Computed values

| Crystal | Space group | System | Theory | Result |
|---|---|---|---|---|
| ThP₂O₇ (thorium pyrophosphate) | P2₁ | - | DFT (r2SCAN) | B_0 42 GPa |
| KPdSn₃ | I4mm | - | DFT (r2SCAN) | E_form -0.34 eV atom⁻¹ |
| LiMgAlO3 | P3112 | - | DFT (r2SCAN) | cell volume per atom 8.3 Å³/atom |
| YScBe₇ | R3̄m | - | DFT (r2SCAN) | ρ_calc 3.00 g/cm3; E_hull (compound itself excluded from the hull) 74 meV/atom; atomization energy per atom 3.97 eV atom⁻¹; electronic DOS g(E_F) 0.30 per eV per atom |
| K₃Li₄Ba₄Zn₄GaF₂₄ | R3m | - | DFT (r2SCAN) | B_0 67 GPa |
| Ni₅Zn₃GaAs | Cm | - | r²SCAN+rVV10 | ρ_calc 8.96 g/cm3; E_hull (compound itself excluded from the hull) 53 meV/atom; atomization energy per atom 3.81 eV atom⁻¹; electronic DOS g(E_F) 0.47 per eV per atom |
| MgZnO₂ | P3m1 | - | hybrid DFT (HSE06) | cell volume per atom 11.9 Å³/atom |
| Mg₃V₂O₈ (magnesium orthovanadate) | R3̄m | (011̄2) face | DFT (r2SCAN) | surface energy γ 1.23 J/m2 |